MgSc₂Te₄ [R-3m] | r²SCAN+rVV10 | incompressibility 34 GPa
C₁₆Ca₄Mg₃O₄₈OsZn₈ [R-3] | HSEsol | computed band gap E_g 2.87 eV
Al₇LiN₆O₂ [P2/m] | r2SCAN | average surface energy of the equilibrium crystal shape 1.10 J/m^2 | fraction of the Wulff shape covered by the predominant {hkl} family 65 % | flatness of the minimum-surface-energy crystal shape 3.47 | elongation of the equilibrium crystal shape 1.33 | energy of formation of a 5 nm nanocrystal -1.802 eV/atom
CsTbS2 [P63/mmc], interstitial H | the study of a defect (r²SCAN+rVV10, against HSE06's band edges) | formation energy of H_i⁺ at the VBM -0.03 eV | defect formation energy E_f (E_F at midgap, most favorable chemical potentials) 1.50 eV
CuS₂Zn [I-42d] | r2SCAN | formation energy -0.57 eV/atom
GeScSe₃ [R-3] | HSE06+D3 | total magnetic moment per atom 0.00 μB per atom
Bi₂Se [P-3m1] | r²SCAN+rVV10 | incompressibility 36 GPa
CuN₂O₆ [I4₁/a] | r²SCAN+U | shear modulus μ 2 GPa | Young's modulus 4 GPa
LiSi₃Y₄ [I4/mcm] | r2SCAN | mass per unit volume 4.01 g/cm³ | energy above the convex hull of competing phases 14 meV per atom | cohesive energy E_c 4.75 eV/atom | DOS at the Fermi level 0.61 per eV per atom
(3 2 1)-oriented BaHg surface [Pm-3m] | r2SCAN | work function φ 2.43 eV
BaCuSeF [P4/nmm], (100) surface | r2SCAN | specific surface energy 0.52 J/m^2
AcGaInIrNi [P4/nmm] | r2SCAN | mass per unit volume 10.84 g/cm³ | energy above the convex hull of competing phases 9 meV per atom | cohesive energy E_c 4.71 eV/atom | DOS at the Fermi level 0.50 per eV per atom